First-principles data

At the r²SCAN level, Ga at the Ge position in tetragonal GeLaZr (I4/mmm) (1 of 10 replaced) shows an energy of substitution of 0.90 eV.
According to r²SCAN, Cu at the Mg position in tetragonal ordered Mg0.5Cd0.5S (P-4m2) (1 of 8 replaced) has an energy of substitution of 3.47 eV.
At the BEEF-vdW level, Se at the S position (site 4 of 4) in trigonal S8Sn3Ta (P-3m1) (1 of 24 replaced) (remark: doubtful: it includes the strain energy of another functional's geometry) shows an energy of substitution of 0.27 eV.
According to r²SCAN, Ge at the Al position (site 1 of 7) in monoclinic Al7AsGaP7 (Cm) (1 of 14 replaced) has an energy of substitution of 2.20 eV.
At the r2SCAN+SOC level, Li substituting for Pd (site 3 of 5) in Pd12Au3Bi (P4/mmm) (1 in 24) (remark: doubtful: it includes the strain energy of another functional's geometry) shows an energy of substitution of -1.11 eV.
According to r²SCAN, Cd substituting for In (site 4 of 4) in In2BAs3 (P3m1) (1 in 16) (remark: doubtful) has an energy of substitution of 0.60 eV.
According to BEEF-vdW, As substituting for Si (8-fold site) in BaPd6Si4 (P-6m2) (1 in 12) has an energy of substitution of 0.36 eV.
At the TM level, O at the N position in trigonal CNP2V4 (P-3m1) (1 of 4 replaced) (remark: doubtful: it includes the strain energy of another functional's geometry) shows an energy of substitution of -0.86 eV.